AlB2-type PuB2 (space group P6/mmm) / DFT (PBEsol) (remark: not the ground state) / electronic density of states near the Fermi level (within about 0.2 eV): 1.751 states/eV per atom / mean carrier speed at the Fermi energy: 1.385 10⁵ m/s / spin polarization around the Fermi energy: 70.67 % / largest on-site spin moment: 3.631 μ_B
AlAsO4 (space group C2221), -2% (001) biaxial strain / HLE16 / reciprocal of the direction-averaged inverse hole effective mass: 3.444 m0
Ba3SiO (space group Pm-3m) / DFT-LDA / volume: 29.2 A^3/atom
RuCoIr6 (space group P4/mmm), under an applied pressure of 2.5 GPa / DFT (r2SCAN) / lattice constant a: 3.793 Å / c lattice constant: 7.588 Å / ρ_calc: 19.98 g/cm3 / mean NN distance: 2.674 Å / shortest Co nearest-neighbour distance: 2.671 Å / first-shell Co bond distance (max.): 2.682 Å
Mg3N2 (space group P-3m1), +3% biaxial strain in the (11-20) plane, other dimensions held / hybrid DFT (HSE06) / computed bandgap energy: 2.41 eV; vs experiment: unstrained Mg3N2 (anti-bixbyite, Ia-3): band gap = 2.8 eV
Mg6TiO8 (space group Fm-3m), uniaxially strained by +2% along [001] / rigid-ion Morse (force field) / volume: 10.4 A^3/atom
paraelectric LiTaO3, shear strain of +4.5% between the [0001] and [1-100] directions / G0W0+BSE / BSE refractive index at 589 nm: 2.402; vs experiment: unstrained LiTaO3 (R3c): refractive index = 2.18 (at 633 nm, zero field)
FeOCl (space group P2/c) / rVV10 / ⟨d⟩ from the Cl site to its 2 NNs: 2.370 Å
Ru3Cu2Co2 (space group C2/m), lattice parameters set to Ru3Rh2Co2 values / DFT (PBEsol) / mean NN distance: 2.534 Å / ⟨d⟩ from the Cu site to its 12 NNs: 2.630 Å
CaSnI4 (space group C2/m) / TASK / average electron effective mass: 0.50 m0
Y3FeIn (space group Pm-3m) / DFT (PBEsol) / E_form: -0.08 eV per atom
D03 Mn3Si, uniaxially strained by -0.5% along [111] / rSCAN / magnetization M: 0.74 Bohr magnetons per atom